According to SevenNet-0+D3(BJ) (machine-learned potential), Cd6SSe5 in P31m, no. 157 has a volume of 28.2 Å³ per atom.
At the r2SCAN+rVV10 level, a Si_Sb center in In3SbS6 in P2_1/m, no. 11 (site fraction 1/4) shows a net spin moment of the cell of 1 μB and a largest spin moment on one atom of 0.283 μB.
At the LDA level, a V_O× center (site 3 of 8) in ordered Mg0.375Zn0.625O in Pm, no. 6 (32-atom cell, chemical potentials of the pure elements) (remark: doubtful: it includes the strain energy of another functional's geometry) shows a defect formation energy of 5.63 eV.
According to GGA-PBEsol, the (001) facet of ErVO4 in I4_1/a, no. 88 (t_film = 11.0 Å) has a net moment of 0.50 μB per atom.
According to PET-OMat-S (machine-learned potential), a Hg_In center (site 4 of 5) in In7GaP6Sb2 in Cm, no. 8 (site fraction 1/14) has a substitution energy of 1.02 eV.
According to r2SCAN+D3(BJ), a Li_i× center in MgZn7S4Se4 in P3m1, no. 156 (48-atom cell, chemical potentials of the pure elements) (remark: doubtful: it includes the strain energy of another functional's geometry) has a defect formation energy of 0.89 eV.
According to r2SCAN-L, TiMo2Si2Ge4 in C2, no. 5 (remark: doubtful: it includes the strain energy of another functional's geometry) has an energy of formation of -0.17 eV per atom.
At the PBEsol+DMFT level, a V_Zn× center in CoPd6Zn in P4/mmm, no. 123 (periodic cell with 32 atoms) shows a largest lasting moment of a d shell in the paramagnet of 1.899 μB and a largest instantaneous moment of a d shell of 1.994 μB.
According to HSE, the (10-10) surface of Mg3NiIn3Ge2 in P-62m (6.3 Å film) has a density of states within about 0.2 eV of the Fermi level of 0.373 states/eV per atom.
According to r²SCAN, PtB2 in Pmmn, no. 59 has a calculated band gap of 0.00 eV.
According to HSE, a P_Te center in PbTe2 in I4/mcm, no. 140 (site fraction 1/16) (remark: doubtful: it includes the strain energy of another functional's geometry) has a substitution energy of 1.10 eV.
At the r²SCAN level, a Eu_La center in rhombohedral LaGaO3 in R-3c, no. 167 (with 25% europium) shows a net spin moment of the cell of 6 μB and a largest spin moment on one atom of 6.118 μB.
At the PBEsol+D3(BJ) level, a Se_As center in BaGe2As2 in P4_2mc, no. 105 (site fraction 1/16) shows a calculated gap between filled and empty levels of 0.000 eV.
At the HSE level, a (110) surface slab of LuCd (ca. 13 Å thick, outermost cadmium exchanged for palladium) shows a calculated band gap of 0.00 eV.
According to SG4, Sn3Ge3Se3STe2 in Cm, no. 8 (remark: doubtful: it includes the strain energy of another functional's geometry) has an energy of mixing from Sn3Ge3Se4Te2 and Sn3Ge3S4Te2 in the Cm structure of -0.394 meV/atom.
At the optPBE-vdW level, In2Al2AsSb3 in P1, no. 1 (remark: doubtful: it includes the strain energy of another functional's geometry) shows an energy of formation of -0.18 eV per atom.
At the HSE level, the (11-20) surface of SrSn2As2 in R-3m (4.2 Å film) shows a calculated smallest direct gap of 0.503 eV.
According to PBEsol+U+SOC, CsCl-type YRh has a density of states within about 0.4 eV of the Fermi level of 0.476 states/eV per atom.
At the GGA-PBEsol level, the (010) facet of ordered Ba0.5Ca1.5Ge in Pmc2_1, no. 26 (t_film = 9.0 Å) shows an electron affinity of 2.60 eV.
At the GGA-PBEsol level, the (110) facet of CoNi2Cu in P4/mmm, no. 123 (t_film = 7.0 Å) shows a mean distance to the nearest neighbour of 2.391 Å, a distance between the film's outermost nuclei of 5.286 Å and a shortest distance between two atoms of 2.366 Å.
At the r²SCAN level, a Ti_Nb× center in Ti5NbC3N3 in P3m1, no. 156 (periodic cell with 48 atoms) shows a density of states within about 0.4 eV of the Fermi level of 0.330 states/eV per atom.
At the PBEsol0 level, Sr2FeNbO6 in P2_1/c, no. 14 (remark: not the ground state) shows a calculated widest gap near the Fermi level of 3.441 eV, a calculated gap between filled and empty levels of 3.441 eV and a largest spin moment on one atom of 4.188 μB. In the lab, Sr2FeNbO6 (cubic double perovskite, Fm-3m) shows a band gap of 2.06 eV.
At the OFR2 level, an O_N center (site 2 of 4) in Hf2Ti3CN4 in I4mm, no. 107 (site fraction 1/20) (remark: doubtful: it includes the strain energy of another functional's geometry) shows a substitution energy of -1.14 eV.
At the GLLB-SC level, BaSrPbF6 in Imm2, no. 44 shows a hole mass (harmonic mean over directions) of 2.989 m_e.